* vanadium on Zr's site in free-standing monolayer ZrNCl (β): HSE (remark: such sites, shapes and spins missed their lab check) total spin moment, charge state -1 2 Bohr magnetons, d_NN(V–N), q = -1 2.09 Å, Bader charge of the V atom in charge state -1 1.79 e
* near-interface hydrogen interstitial in SiO2/Si(001) model 2, 7.0 Å into the Si from interface 2, bonded to 2 Si at charge +1, bonded to 1 Si at charge -1: HSE (remark: one site in one model; its depth differs with its charge) net spin magnetic moment in charge state -1 0.00 Bohr magnetons, nearest-neighbour distance of the H atom (H–Si), q = -1 1.700 Å, q_IAO(H), charge state -1 -0.24 e
* a regular Si-Si bond with added H near the interface of SiO2 on Si0.75Ge0.25(001) strained to Si, 1.6 Å into the Si0.75Ge0.25 from interface 1: HSE (remark: one site in one model; its depth differs with its charge) net spin magnetic moment in charge state 0 1 Bohr magnetons, nearest-neighbour distance of the H atom (H–Si), q = 0 1.481 Å, q_IAO(H), charge state 0 -0.16 e, max. Hirshfeld spin per atom (Ge, q = 0) 0.42 Bohr magnetons
* Ta on Hf's site near the interface of monoclinic HfO2(001) on amorphous SiO2, in monoclinic HfO2, 1.0 Å from interface 2, at a 7-O coordinated site: HSE (remark: one site in one model) net spin magnetic moment in charge state +1 0.00 Bohr magnetons, nearest-neighbour distance of the Ta atom (Ta–O), q = +1 1.821 Å, q_IAO(Ta), charge state +1 1.89 e
* Ga-site vacancy close to the interface of SiO2 on the polar GaN faces, 5.9 Å inside GaN from its Ga-polar (0001) interface with SiO2 (interface 1), bonded to 4 N: HSE (remark: one site in one model) net spin magnetic moment in charge state -1 2 Bohr magnetons, d(N–N), shortest across the vacancy in the -1 charge state 3.46 Å, max. Hirshfeld spin per atom (N, q = -1) 0.75 Bohr magnetons
* N_O defect near the interface between amorphous SiO2 and the amorphous InGaZnO4 beneath it, distance to interface 1 = 0.8 Å, in a-InGaZnO4, nearest neighbors 1 × Ga, 1 × In, 1 × Si: HSE (remark: one site in one model) net spin magnetic moment in charge state 0 1 Bohr magnetons, nearest-neighbour distance of the N atom (N–Si), q = 0 1.781 Å, q_IAO(N), charge state 0 -0.68 e, max. Hirshfeld spin per atom (N, q = 0) 0.79 Bohr magnetons
* one H2 molecule on free-standing graphene with a trivacancy, dissociated and chemisorbed: r2SCAN+rVV10 (remark: bonds of the sheet break open; one such state, which may not be the lowest) total spin moment M_s 2 Bohr magnetons
* V_O–2H complex near the Si4O5N2/Si(001) interface, Si side of interface 2, d = 0.6 Å: HSE (remark: one site in one model) net spin magnetic moment in charge state +2 0.00 Bohr magnetons
* an O dangling bond (backed by one Si) with added F near the interface of SiO2 on the polar faces of 4H-SiC, 3.3 Å into the amorphous SiO2 from interface 1, the Si face, (0001), of 4H-SiC against SiO2: HSE (remark: one site in one model; the passivant doesn't stay bonded at the defect; the defect moves or rebonds away from this site; its depth differs with its charge) net spin magnetic moment in charge state -1 1 Bohr magnetons, nearest-neighbour distance of the F atom (F–Si), q = -1 1.582 Å, q_IAO(F), charge state -1 -0.51 e, max. Hirshfeld spin per atom (C, q = -1) 0.65 Bohr magnetons
* O vacancy with added Se near the amorphous Al2O3/amorphous InGaZnO4 interface, 0.2 Å from interface 1 on the amorphous InGaZnO4 side: HSE (remark: one site in one model) net spin magnetic moment in charge state 0 0.00 Bohr magnetons, nearest-neighbour distance of the Se atom (Se–Zn), q = 0 2.296 Å, q_IAO(Se), charge state 0 -0.63 e
* dangling bond on an O bonded to a single Ge, near the interface of GeO2 on Ge(110), 1.6 Å from interface 1 on the amorphous GeO2 side: HSE (remark: one site in one model; the defect moves or rebonds away from this site; its rebonding leaves an atom further out short of a bond) net spin magnetic moment in charge state 0 1 Bohr magnetons, nearest-neighbour distance of the O atom (O–Ge), q = 0 1.735 Å, q_IAO(O), charge state 0 -0.81 e, max. Hirshfeld spin per atom (Ge, q = 0) 0.47 Bohr magnetons
* V_O near the interface of m-ZrO2 (001) over amorphous SiO2, in monoclinic ZrO2, 5.9 Å from interface 2, at a 3-Zr coordinated site: HSE (remark: one site in one model) net spin magnetic moment in charge state +1 1 Bohr magnetons, d(Zr–Zr), shortest across the vacancy in the +1 charge state 3.47 Å, max. Hirshfeld spin per atom (Zr, q = +1) 0.29 Bohr magnetons